## Sc7P3 (scandium phosphide) [P63mc]
rev-vdW-DF2 results
remark: not checked against measurements
enthalpy of formation at 298 K from solid Sc and black phosphorus (harmonic approximation): -1.006 eV/atom

## m-zirconia
RPBE//rev-vdW-DF2 results
remark: not checked against measurements
harmonic formation enthalpy at 298 K relative to solid Zr and gaseous O2 at 1 bar: -3.206 eV/atom

## Pt5P2 (platinum phosphide) [C2/c]
optB88-vdW//rev-vdW-DF2 results
remark: not checked against measurements
enthalpy of formation at 298 K from solid Pt and black phosphorus (harmonic approximation): -0.360 eV/atom

## ditungsten nitride (W2N) [R-3m]
r²SCAN+rVV10//rev-vdW-DF2 results
remark: not checked against measurements
harmonic formation enthalpy at 298 K relative to solid W and gaseous N2 at 1 bar: -0.261 eV/atom

## Hf3P2 (hafnium phosphide) [Pnma]
r²SCAN+rVV10//rev-vdW-DF2 results
remark: not checked against measurements
enthalpy of formation at 298 K from solid Hf and black phosphorus (harmonic approximation): -1.285 eV/atom

## Ir3Si5 (iridium silicide) [P21/c]
RPBE//rev-vdW-DF2 results
formation enthalpy at 298 K including harmonic vibrational contributions: -0.603 eV/atom

## fluorite-type platinum dialuminide
RPBE//rev-vdW-DF2 results
formation enthalpy at 298 K including harmonic vibrational contributions: -0.878 eV/atom